DFT results

compound; space group; system; method; remark; result
NiPO3; C2/m, No. 12; -; LDA; not the ground state; maximum local spin moment 1.506 Bohr magnetons
HfSiC2; R3m, No. 160; -; PBE; -; "a 3.316 Å; unit-cell edge length c 16.82 Å"
NaAgPtH4; I-4m2, No. 119; -; PBEsol; doubtful: the cell and its end members may not have kept one structure; alloy formation enthalpy from the I4/mmm parent compounds Na2PtH4 and Ag2PtH4 17.97 meV atom⁻¹
GeFe2O4; Fd-3m, No. 227; substitutional silver on the germanium site (Ag_Ge), 1 of 4 replaced; PBE; -; "density of states within about 0.4 eV of the Fermi energy 0.535 states/eV per atom; electron spin polarization in an energy window around EF -66.38 %; net spin magnetisation per cell 34.99 Bohr magnetons; maximum local spin moment 3.537 Bohr magnetons"
W4GeSi7; Amm2, No. 38; substitutional nickel on the silicon site (Ni_Si) (site 1 of 5), 1 of 21 replaced; MACE-MPA-0 (machine-learned potential); -; energy of substitution 0.77 eV
In4AlAs2P2Sb; C2, No. 5; -; PBE+D3(BJ); -; "direction-averaged hole mass mh (harmonic mean) 0.081 m_e; alloy formation enthalpy from the I-4 parent compounds In4AlP4Sb and In4AlAs4Sb 1.299 meV atom⁻¹"
CdZn; -; thin film exposing the (11-20) face, ~9 Å thick; rSCAN; -; E_vac − EF 4.08 eV
TaWMo2; Fm-3m, No. 225; (110) surface, slab thickness = 6.8 Å; PET-OMAD-S (machine-learned potential); -; surface energy γ 3.18 J m-2
YScIn2N4; Pmm2, No. 25; -; PET-OMat-S+D3(BJ) (machine-learned potential); -; B0 170 GPa
SrAgNiAs2; I-4m2, No. 119; -; PET-OMat-S (machine-learned potential); -; second-order elastic constant C44 22.87 GPa
TiRhCoAl; P4mm, No. 99; (110) surface, slab thickness = 8.5 Å; PBEsol; -; surface energy γ 1.86 J m-2
TiWAl2Sn2; Cc, No. 9; -; PET-OMAD-S (machine-learned potential); -; cell volume per atom 19.5 Å³ per atom
NiTi2; Fm-3m; (111) surface, 16.7 Å film; LDA; doubtful: it includes the strain energy of another functional's geometry; surface energy γ 1.72 J m-2
Sn2PtS6; P-3m1, No. 164; neutral sulfur on the tin site (S_Sn), 36-atom host supercell; PBE0@PBE; doubtful: the step to a band edge, which was taken from another method's bands, may not hold here; "calculated largest gap near EF 2.042 eV; calculated E_LUMO − E_HOMO 2.042 eV"
Sn8Sb4Br3Cl; R-3m, No. 166; -; SCAN; doubtful: it includes the strain energy of another functional's geometry; E_form -0.26 eV per atom
AlB3N4; -; freestanding sheet; PBE+D3; -; EA 1.34 eV
3R-molybdenum diselenide; R3m, No. 160; freestanding sheet, 3-layer-thick film; TPSS; -; direction-averaged hole mass mh (harmonic mean) 0.934 m_e
L10 PdAu; -; -; r2SCAN; doubtful; density of states within about 0.4 eV of the Fermi energy 0.641 states/eV per atom
NbMoAs2; P2_1/m, No. 11; -; PBE; -; cell volume per atom 17.3 Å³ per atom
LaIr3Ge2; P6/mmm, No. 191; neutral iridium-site vacancy (V_Ir), 36 atoms per supercell, pure elements as reference; r2SCAN; -; E_form 1.51 eV
hafnium germanate (HfGeO4); Cmmm, No. 65; (100) surface, slab thickness = 6.5 Å; LDA; -; IP 8.38 eV
ZrTiSi4; P2_1/m, No. 11; (010) surface, slab thickness = 7.3 Å; r2SCAN+rVV10; -; E_vac − EF 4.48 eV
β-magnesium chloride; -; freestanding sheet, 1 layer thick; rSCAN; -; EA 1.76 eV
LiCu3; I4/mmm, No. 139; -; r2SCAN; doubtful; density of states within about 0.4 eV of the Fermi energy 0.307 states/eV per atom
KYS2; R-3m, No. 166; (11-20) surface, slab thickness = 8.1 Å; HSE06@PBE; -; EA 1.72 eV
ZnCdIn4O8; F-43m, No. 216; -; HSE06@PBE; -; calculated band gap 2.60 eV
Ga2Al3P2As3; Imm2, No. 44; (100) surface, slab thickness = 8.0 Å; r2SCAN+D3(BJ); -; IP 5.65 eV
PVO4; I-4, No. 82; (100) surface, slab thickness = 7.9 Å; PBE; -; EA 6.32 eV
PdTa2S3Se3; Cm, No. 8; neutral tantalum-site vacancy (V_Ta) (next to 4 S and 3 Se), 27-atom host supercell; LDA; -; density of states within about 0.4 eV of the Fermi energy 0.242 states/eV per atom
GeSi5; P-1, No. 2; -; PBE; -; "a 3.899 Å; unit cell dimension b 6.754 Å; unit-cell edge length c 10.29 Å"
SbBiSeTe2; R3m; sheet, 2 layers; PBE+D3(BJ); -; effective mass of electrons 0.08 m_e
CsKH2F4; I422, No. 97; -; PBEsol; -; effective mass of electrons 0.52 m_e